According to GGA-PBEsol, W2GaC (R3m) (+2.4% biaxial strain in the (0001) plane) (remark: doubtful) has an energy relative to the unstrained cell of 9.713 meV/atom.
At the HSE06 level, Na2SiSeO6 (R3) (+1.5% biaxial strain in the (11-20) plane) shows a computed band gap of 4.95 eV.
According to LDA, NbMo2Se2Te4 (P3m1) (at 3 GPa) has a density of states within about 0.2 eV of the Fermi level of 0.423 states/eV per atom.
At the r²SCAN level, Ca2CdO3 (P-3m1) (on the lattice of Sr2CdO3) shows a computed band gap of 2.23 eV.
At the HISS level, FeIr2Al3 (P4/mmm) shows a lowest optical phonon at the zone centre (negative if imaginary) of 105.0 cm⁻¹.
According to r2SCAN+rVV10+SOC, PdIn2 (I4/mcm) (remark: doubtful) has a density of states within about 0.2 eV of the Fermi level of 0.356 states/eV per atom.
At the MACE-MPA-0 (machine-learned potential) level, BaSrPt2Ge6 (Amm2) shows a shear modulus (Hill average) of 32.34 GPa, a Young's modulus (Hill average) of 84.50 GPa, a highest zone-centre vibration of the computed cell of 205.1 cm⁻¹, an energy of mixing from BaPtGe3 and SrPtGe3 in the I4mm structure of 0.227 meV/atom, a Poisson's ratio (Hill average) of 0.306 and a longitudinal speed of sound in a polycrystal of 3.797 km/s.
According to HSE06, Sr2ScSbO6 (R-3) has a lowest optical phonon at the zone centre (negative if imaginary) of 16.12 cm⁻¹.
At the WC level, SrLaAu2P2 (P-3m1) shows a computed band gap of 0.00 eV.
According to BEEF-vdW, La2YF3At6 (Cm) has a mean electron effective mass of 4.08 electron masses.
At the r²SCAN level, SnSi3GeO9 (C2) shows a formation energy of -2.46 eV per atom.
According to WC, Mg3PdZn2 (P4/mmm) has a resistivity times mean free path, ρλ (along c) of 11.84 10⁻¹⁶ Ω m².
According to MS-B86bl, Y2RuNi (P4/mmm) has a density of states within about 0.2 eV of the Fermi level of 0.447 states/eV per atom.
According to WC, Ti4AuAg (Cmmm) has a computed band gap of 0.00 eV.
At the r²SCAN level, TiTa2Nb3 (P4/mmm) (+3% uniaxial strain along [110]) shows a volume of 18.0 Å³ per atom.
At the LDA level, Sr2Pt2Al (Immm) (remark: doubtful: it includes the strain energy of another functional's geometry) shows a formation energy of -0.84 eV per atom.